Simulation summary

| formula | system | theory | remark | E_def(sheet) [eV] |
|---|---|---|---|---|
| Cu single atom on a free-standing 1H-MoTe2 monolayer with a single O-for-Te substitution in the top Te layer | at the first-order saddle point of the penetration path | r2SCAN+rVV10 | - | 1.93 |
| one Pt atom on free-standing 1H-MoS2 single layer with one column of S (upper and lower) substituted by O | at the first-order saddle point of the penetration path | r2SCAN+rVV10 | - | 7.18 |
| In adatom on freestanding h-BN monolayer with one B vacancy and 3 O substituents on its rim | at the first-order saddle point of the penetration path | r2SCAN+rVV10 | - | 7.08 |
| one lead atom on an unsupported, defect-free monolayer of GaSe | at the first-order saddle point of the penetration path | r2SCAN+rVV10 | the top is a crossing of two electronic states | 4.82 |
| Cu adatom on free-standing single-layer hexagonal BN with a four-atom vacancy (one N plus its three nearest neighbours) and 6 O-substituted rim atoms | at the first-order saddle point of the penetration path | r2SCAN+rVV10 | - | 0.02 |
| one Sc atom on a perfect, vacancy-free 1H-MoSe2 ML sheet (freestanding) | at the first-order saddle point of the penetration path | r2SCAN+rVV10 | - | 6.03 |
| single Mn adatom on a free-standing h-BN monolayer containing a single B vacancy | at the first-order saddle point of the penetration path | r2SCAN+rVV10 | - | 0.93 |
| V adatom on a free-standing 1H-WSe2 monolayer containing a single top-layer Se vacancy | at the first-order saddle point of the penetration path | r2SCAN+rVV10 | - | 4.92 |